Simulation summary

r²SCAN gives Zr2NbSi2 (P4/mbm, no. 127) an absorptive part of the interband relative permittivity at 3 eV of 16 and an absorptive part of the interband relative permittivity at 5 eV of 10.
r²SCAN gives Th2CoB10 (Pbam, no. 55) an absorptive part of the interband relative permittivity at 0.5 eV of 40, an absorptive part of the interband relative permittivity at 0.75 eV of 24, an absorptive part of the interband relative permittivity at 1 eV of 23, an absorptive part of the interband relative permittivity at 1.25 eV of 20, an absorptive part of the interband relative permittivity at 1.5 eV of 16 and an absorptive part of the interband relative permittivity at 2 eV of 9.9.
r²SCAN gives Au5Si (Cm, no. 8) an absorptive part of the interband relative permittivity at 3 eV of 10 and an absorptive part of the interband relative permittivity at 5 eV of 5.7.
r²SCAN gives ScMg2Pt (Cmcm, no. 63) an absorptive part of the interband relative permittivity at 3 eV of 8.4 and an absorptive part of the interband relative permittivity at 5 eV of 8.1.